Simulation summary

According to DD-RSH-CAM, N at the Ge position in orthorhombic BaGe2 (4c site (0.2, 0.25, 0.46)) (remark: further charges may be stable) has a transition level ε(1+/1-) measured from the VBM of 0.88 eV and a transition level ε(1+/1-) measured down from the CBM of 0.10 eV. According to r²SCAN with HSE06 band edges, the O self-interstitial in Sr4RhTaO8 [No. 65] (remark: further charges may be stable) has a transition level ε(0/2-) measured from the VBM of 1.59 eV and a transition level ε(0/2-) measured down from the CBM of 1.91 eV. According to r²SCAN with HSE06 band edges, a missing O atom in Sc4In2O9 [No. 165] (6f site at (0.31, 0, 0.25)) has a transition level ε(2+/1+) measured from the VBM of 3.07 eV, a transition level ε(2+/1+) measured down from the CBM of 2.35 eV, a transition level ε(1+/0) measured from the VBM of 3.36 eV, a transition level ε(1+/0) measured down from the CBM of 2.06 eV, a transition level ε(0/1-) measured from the VBM of 4.97 eV and a transition level ε(0/1-) measured down from the CBM of 0.46 eV. At the HSE06 level, a pair made of La at the Al position and an interstitial H atom in sapphire (Al2O3) shows a transition level ε(2+/1+) measured from the VBM of 0.43 eV, a transition level ε(2+/1+) measured down from the CBM of 7.68 eV, a transition level ε(1+/1-) measured from the VBM of 5.64 eV and a transition level ε(1+/1-) measured down from the CBM of 2.46 eV. At the r²SCAN with HSE06 band edges level, the Se self-interstitial in monoclinic Ga2Se3 (remark: further charges may be stable) shows a transition level ε(2+/1+) measured from the VBM of 0.44 eV, a transition level ε(2+/1+) measured down from the CBM of 1.67 eV, a transition level ε(1+/0) measured from the VBM of 0.54 eV, a transition level ε(1+/0) measured down from the CBM of 1.57 eV, a transition level ε(0/2-) measured from the VBM of 1.99 eV and a transition level ε(0/2-) measured down from the CBM of 0.12 eV. At the r²SCAN with HSE06 band edges level, a La-on-Ga antisite in rhombohedral perovskite LaGaO3 shows a transition level ε(1+/0) measured from the VBM of 1.02 eV, a transition level ε(1+/0) measured down from the CBM of 4.45 eV, a transition level ε(0/1-) measured from the VBM of 5.29 eV and a transition level ε(0/1-) measured down from the CBM of 0.18 eV. According to HSE06, a missing F atom in KLiYF5 [No. 14] (site multiplicity 4, Wyckoff letter e, coordinates 0.04 0.51 0.82) has a transition level ε(1+/0) measured from the VBM of 7.56 eV, a transition level ε(1+/0) measured down from the CBM of 2.00 eV, a transition level ε(0/1-) measured from the VBM of 8.76 eV and a transition level ε(0/1-) measured down from the CBM of 0.81 eV. At the DD-RSH-CAM level, a missing O atom in haidingerite (CaHAsO4·H2O) (remark: further charges may be stable) shows a transition level ε(2+/0) measured from the VBM of 5.19 eV and a transition level ε(2+/0) measured down from the CBM of 3.83 eV. At the r2SCAN level, a pair made of Sr at the Hf position and W at the Hf position in m-HfO2 (remark: the host may rearrange around Sr_Hf–W_Hf(+2)) shows a transition level ε(2+/0) measured from the VBM of 0.00 eV. According to r²SCAN with HSE06 band edges, a S-on-Cd antisite in Mg2CdS3 [No. 43] has a transition level ε(2+/1+) measured from the VBM of 0.40 eV, a transition level ε(2+/1+) measured down from the CBM of 3.17 eV, a transition level ε(1+/0) measured from the VBM of 1.10 eV, a transition level ε(1+/0) measured down from the CBM of 2.48 eV, a transition level ε(0/1-) measured from the VBM of 2.31 eV and a transition level ε(0/1-) measured down from the CBM of 1.26 eV. According to r²SCAN+rVV10 with HSE06 band edges, Li at the Cd position in Cu2CdSiTe2Se2 [No. 42] has a transition level ε(0/1-) measured from the VBM of 0.04 eV and a transition level ε(0/1-) measured down from the CBM of 1.14 eV. At the r²SCAN+rVV10 with HSE06 band edges level, Al on Zn's site in AgCuZnSnTe4 [I-4] shows a transition level ε(1+/0) measured from the VBM of 0.43 eV and a transition level ε(1+/0) measured down from the CBM of 0.01 eV. At the r²SCAN with HSE06 band edges level, a missing Fe atom in orthorhombic FeS2 (remark: further charges may be stable) shows a transition level ε(1-/2-) measured from the VBM of 1.15 eV and a transition level ε(1-/2-) measured down from the CBM of 1.08 eV. According to DD-RSH-CAM, a missing S atom in Ac3Si2S8I [No. 15] (8f (0.22, 0.43, 0.41)) (remark: further charges may be stable) has a transition level ε(2+/0) measured from the VBM of 2.00 eV, a transition level ε(2+/0) measured down from the CBM of 2.61 eV, a transition level ε(0/2-) measured from the VBM of 4.08 eV and a transition level ε(0/2-) measured down from the CBM of 0.53 eV. At the DD-RSH-CAM level, interstitial H in Sr3Te2S [I4/mmm] shows a transition level ε(1+/1-) measured from the VBM of 1.81 eV and a transition level ε(1+/1-) measured down from the CBM of 1.22 eV. At the HSE06 level, Cr on Nb's site in R-Nb2O5 [C2/m] shows a transition level ε(1+/0) measured from the VBM of 0.65 eV, a transition level ε(1+/0) measured down from the CBM of 3.16 eV, a transition level ε(0/1-) measured from the VBM of 1.95 eV, a transition level ε(0/1-) measured down from the CBM of 1.86 eV, a transition level ε(1-/2-) measured from the VBM of 2.49 eV and a transition level ε(1-/2-) measured down from the CBM of 1.32 eV.